DFT results

Compound & Symmetry & System & Method & Result \\
\hline
CdHg4Zn3Te8 & Cmm2 & neutral Zn-on-Hg antisite (site 1 of 3), 32-atom cell & r2SCAN+D3(BJ) & theoretical largest energy gap near the Fermi level 0.471 eV; theoretical HOMO-LUMO energy gap ΔE$_{HL}$ 0.471 eV \\
VCdO$_3$ (1 0 0) surface & Pnma & 14.3 Å film & HSE06 hybrid DFT & conduction band minimum below the vacuum level 2.65 eV \\
Mo$_3$WZr$_2$ & R$\bar{3}$m & - & HSE06 hybrid DFT & DOS near E$_F$ (about ±0.4 eV) 0.420 states/eV per atom \\
A15 AuTa$_3$ & - & Pb substitutional on Ta, 1 in 24 & r2SCAN meta-GGA & substitutional energy 1.38 eV \\